Simulation summary

α-Al$_2$O$_3$ (R$\bar{3}$c), complex formed by an O-site vacancy and Hf at the Al position, charge 0, spin 1/2, about C1 symmetry, nucleus: Al with 5 O at 1.88 to 2.02 Å, 2.91 Å from the atom with the most spin by DD-PBE0 on HSE06 geometries (remark: the isotropic part lacks core polarization) → a$_{iso}$(²⁷Al) 172 MHz, ²⁷Al anisotropic hyperfine constant b (A∥ = a + 2b) 10.1 MHz
wurtzite AlN (P63mc), Ge on Al's site next to S on N's site, charge +1, spin 1/2, about Cs symmetry, nucleus: Al with 4 N at 1.89 to 1.90 Å, 3.33 Å from the atom with the most spin by DD-PBE0 on HSE06 geometries (remark: this charge is never the stable one; the isotropic part lacks core polarization) → a$_{iso}$(²⁷Al) 33.6 MHz, ²⁷Al anisotropic hyperfine constant b (A∥ = a + 2b) 2.49 MHz